Simulation summary

Q: What does LAK on r2SCAN geometries give for an In atom (bonded to 6 O; 2.84 Å from the defect) at interstitial H (charge -1; as a hydroxyl; nearest metals Zn at 2.3 Å, Zn at 2.5 Å, In at 2.5 Å, In at 2.8 Å and Ga at 3.0 Å) in amorphous phase of In-Ga-Zn-O with 3:1:1 cation stoichiometry (remark: such values missed their lab check, which had only other elements; a learned potential made the glass; metals trap two of the electrons, and in HSE06 such forms are almost never as stable as charge +1; includes a lasting rearrangement of the glass)?
A: The ¹¹⁵In quadrupolar coupling constant C_Q is 126 MHz.

Task: estimate the DFT-r2SCAN result for an In atom (bonded to 5 O and 1 H; to 5 O without the defect; 1.90 Å from the defect) at interstitial H (charge -1; as H on metal; nearest metals In at 1.8 Å, In at 1.9 Å, Ga at 2.7 Å, Ga at 3.2 Å and In at 3.4 Å) in amorphous phase of In-Ga-Zn-O with 2:2:1 cation stoichiometry (remark: such values missed their lab check, which had only other elements; a learned potential made the glass; usually not the lowest form at this charge).
Answer: ¹¹⁵In quadrupolar coupling constant C_Q 193 MHz and quadrupolar asymmetry parameter ηQ 0.58

Task: estimate the DFT-r2SCAN result for an In atom (with a share of the trapped electrons; neighbours O at 2.12, 2.19, 2.20, 2.28 and 2.28 Å; nearest metal In at 2.96 Å; 2.07 Å from the defect) at an O vacancy holding one H (charge -1; as H on metal; the missing O was bonded to 3 In; nearest metals In at 1.6 Å, In at 2.1 Å, In at 2.2 Å, Ga at 2.9 Å and Ga at 3.5 Å) in a-InGaZnO₄ (cooling rate 3 K/ps) (remark: such values missed their lab check, which had only other elements; a learned potential made the glass; metals trap two of the electrons, and in HSE06 such forms are almost never as stable as charge +1).
Answer: ¹¹⁵In quadrupolar coupling constant C_Q 133 MHz and quadrupolar asymmetry parameter ηQ 0.36

Q: What does LAK on r2SCAN geometries give for an In atom (neighbours O at 2.14, 2.18, 2.18, 2.24 and 2.36 Å; H at 1.89 Å; nearest metal Zn at 3.14 Å; 1.89 Å from the defect) at interstitial H (charge -1; as H on metal; nearest metals In at 1.9 Å, Zn at 2.0 Å, In at 2.0 Å, Ga at 3.2 Å and In at 3.5 Å) in amorphous In-Ga-Zn oxide (In:Ga:Zn = 4:1:1) (remark: such values missed their lab check, which had only other elements; a learned potential made the glass; usually not the lowest form at this charge)?
A: The ¹¹⁵In quadrupolar coupling constant C_Q is -183 MHz and the quadrupolar asymmetry parameter ηQ is 0.85.

Task: estimate the r2SCAN with semicore states result for an In atom (bonded to 5 O at 2.06 to 2.23 Å) in amorphous phase of In-Ga-Zn-O with 4:2:3 cation stoichiometry (defect-free, melt-quenched sample 6) (remark: such values missed their lab check, which had only other elements; a learned potential made the glass; the sign means little, as η is near 1).
Answer: ¹¹⁵In quadrupolar coupling constant C_Q 157 MHz

Q: What does LAK on r2SCAN geometries give for an In atom (bonded to 6 O at 2.08 to 2.48 Å) in amorphous phase of In-Ga-Zn-O with 3:1:2 cation stoichiometry (defect-free, melt-quenched sample 2) (remark: such values missed their lab check, which had only other elements; a learned potential made the glass)?
A: The ¹¹⁵In quadrupolar coupling constant C_Q is -181 MHz.

Task: estimate the HSE06 on r2SCAN geometries result for an In atom (bonded to 5 O and 1 H; to 6 O without the defect; 2.05 Å from the defect) at an O vacancy holding two H (charge +2; as one H on metal and a hydroxyl; the missing O was bonded to 2 In and 2 Ga; nearest metals Ga at 2.0 Å, In at 2.2 Å, Ga at 2.2 Å, In at 2.7 Å and Ga at 3.4 Å) in amorphous In-Ga-O with In:Ga = 3:1 (remark: such values missed their lab check, which had only other elements; a learned potential made the glass).
Answer: ¹¹⁵In quadrupolar coupling constant C_Q -212 MHz

Task: estimate the HSE06 on r2SCAN geometries result for an In atom (bonded to 6 O; 3.63 Å from the defect) at an O vacancy (charge +2; the missing O was bonded to 3 In and 1 Zn; nearest metals Zn at 2.5 Å, In at 2.6 Å, In at 2.7 Å, In at 2.7 Å and In at 3.0 Å) in amorphous In-Zn-O with In:Zn = 5:1 (remark: such values missed their lab check, which had only other elements; a learned potential made the glass; the sign means little, as η is near 1).
Answer: ¹¹⁵In quadrupolar coupling constant C_Q -234 MHz

Task: estimate the LAK on r2SCAN geometries result for an In atom (with a share of the trapped electrons; neighbours O at 2.05, 2.10, 2.16 and 2.28 Å; nearest metal In at 2.77 Å; 5.5 Å from the defect) at interstitial H (charge -1; as a hydroxyl; nearest metals In at 2.5 Å, In at 2.6 Å, In at 2.8 Å, In at 2.8 Å and Zn at 3.4 Å) in amorphous In-Ga-Zn oxide (In:Ga:Zn = 10:1:1) (remark: such values missed their lab check, which had only other elements; a learned potential made the glass; it may ionize in a larger cell; metals trap two of the electrons, and in HSE06 such forms are almost never as stable as charge +1).
Answer: ¹¹⁵In quadrupolar coupling constant C_Q -151 MHz and quadrupolar asymmetry parameter ηQ 0.29

Task: estimate the HSE06 on r2SCAN geometries result for an In atom (neighbours O at 2.03, 2.05, 2.05 and 2.09 Å; nearest metal In at 3.27 Å; 2.46 Å from the defect) at an O vacancy (charge +2; the missing O was bonded to 2 In and 1 Ga; nearest metals In at 2.2 Å, Ga at 2.5 Å, In at 2.5 Å, Zn at 3.4 Å and In at 3.9 Å) in amorphous phase of In-Ga-Zn-O with 1:1:2 cation stoichiometry (remark: such values missed their lab check, which had only other elements; a learned potential made the glass; includes a lasting rearrangement of the glass).
Answer: ¹¹⁵In quadrupolar coupling constant C_Q 277 MHz and quadrupolar asymmetry parameter ηQ 0.52

Task: estimate the LAK on r2SCAN geometries result for an In atom (neighbours O at 2.03, 2.05, 2.07, 2.19 and 2.52 Å; nearest metal Ga at 3.07 Å; 3.07 Å from the defect) at interstitial H (charge +1; as a hydroxyl; nearest metals Zn at 2.5 Å, In at 2.5 Å, In at 2.6 Å, Ga at 2.7 Å and In at 3.1 Å) in amorphous In-Ga-Zn oxide (In:Ga:Zn = 2:1:1) (remark: such values missed their lab check, which had only other elements; a learned potential made the glass).
Answer: ¹¹⁵In quadrupolar coupling constant C_Q 361 MHz and quadrupolar asymmetry parameter ηQ 0.60

Q: What does HSE06 on r2SCAN geometries give for an In atom (bonded to 6 O; to 5 O without the defect; 3.51 Å from the defect) at interstitial H (charge -1; as H on metal; nearest metals In at 1.9 Å, In at 2.0 Å, In at 2.2 Å, Zn at 2.9 Å and In at 3.5 Å) in amorphous phase of In-Ga-Zn-O with 5:1:6 cation stoichiometry (remark: such values missed their lab check, which had only other elements; a learned potential made the glass; usually not the lowest form at this charge; includes a lasting rearrangement of the glass; the sign means little, as η is near 1)?
A: The ¹¹⁵In quadrupolar coupling constant C_Q is 121 MHz.

Q: What does HSE06 on r2SCAN geometries give for an In atom (bonded to 6 O at 2.11 to 2.24 Å) in amorphous In2O3 (defect-free, quenched sample 3) (remark: such values missed their lab check, which had only other elements; a learned potential made the glass)?
A: The ¹¹⁵In quadrupolar coupling constant C_Q is 110 MHz.